Computed values

Within DFT-r2SCAN, the (100) surface of La8AgGa2 (space group C2/m) (18.1 Å film) is found to have a work function of 2.86 eV.

A two-dimensional (2D) nanosheet of rhombohedral ordered Zr0.75Ti0.25Se2 (space group R-3m) (2L) was studied in rev-vdW-DF2, where its work function equals 5.65 eV.

Within r2SCAN+rVV10, K substituting for La in LaNiO2 (space group P4/mmm) (1 in 8) is found to have a DOS within ~0.4 eV of E_F of 0.123 states/eV per atom, a total spin magnetic moment of the cell of 5.948 μ_B and a maximum site-projected spin moment of 0.785 μ_B.

YZr2Zn (space group P4mm) was studied in DFT-HSE06 (remark: doubtful: it includes the strain energy of another functional's geometry), where its formation energy per atom equals -0.11 eV/atom.